Computed values

| Crystal | Space group | Method | Result |
|---|---|---|---|
| ZrNF | P21/c | r²SCAN | ε_inf 5.58; min. optical phonon freq. (Γ point) 100 cm⁻¹; highest phonon frequency at Γ with the non-analytical term correction 829 cm⁻¹; mean polar phonon frequency 215 cm⁻¹ |
| Cu3TaTe3S | R3m | HSEsol | ε_inf 7.20; min. optical phonon freq. (Γ point) 62 cm⁻¹; highest phonon frequency at Γ with the non-analytical term correction 422 cm⁻¹ |
| lead-tin yellow type I (Pb₂SnO₄) | #135 | r²SCAN | ε_inf 4.84; min. optical phonon freq. (Γ point) 35 cm⁻¹; highest phonon frequency at Γ with the non-analytical term correction 615 cm⁻¹; mean polar phonon frequency 123 cm⁻¹ |
| orthorhombic calcium stannate | - | r²SCAN | ε_inf 3.94; min. optical phonon freq. (Γ point) 103 cm⁻¹; highest phonon frequency at Γ with the non-analytical term correction 726 cm⁻¹ |
| WZn₂O₄ | #15 | r²SCAN+U | ε_inf 6.33; wavenumber of the softest optical phonon 72 cm⁻¹; highest phonon frequency at Γ with the non-analytical term correction 878 cm⁻¹; largest principal refractive index 2.66; maximum principal value of the tungsten Born effective charge tensor 8.04 e |
| π-gadolinium borate | #15 | HSE06, on the structure from r²SCAN | ε_inf 3.32 |
| Cd2Si2AsP3 | C2 | r²SCAN | ε_inf 10.01; min. optical phonon freq. (Γ point) 64 cm⁻¹; highest phonon frequency at Γ with the non-analytical term correction 497 cm⁻¹; maximum principal static relative permittivity 12.8 |
| Al₂GaP₃ | #9 | r²SCANh | ε_inf 7.65; min. optical phonon freq. (Γ point) 98 cm⁻¹; highest phonon frequency at Γ with the non-analytical term correction 490 cm⁻¹ |